Calculated properties

[revPBE0] Cd5 S2 Se1 Te3 Zn1 (space group Cm, no. 8) (remark: doubtful: it includes the strain energy of another functional's geometry): mixing energy relative to Cd6S2SeTe3 and Zn6S2SeTe3 in the Cm structure = 7.235 meV/atom